Calculated properties

PBEsol run on alpha-cristobalite SiO2 (101) surface carrying 4.9 × 10¹⁴ single silanols/cm², band of the antisymmetric deformation of CH3 bonded to Si (6 modes per cell) at the reacting site before the step O-SiMe3* + SiH2(NEt2)2 → O-SiH2(NEt2)* + SiMe3(NEt2) (earlier: SiMe3(NMe2) binds at O-H and loses NMe2 as HNMe2), lateral cell size 1.6 nm² (remark: not checked against measurements; rough, from few k-points) finished: total in-plane IR intensity per cell (both components added) = 6.0 km/mol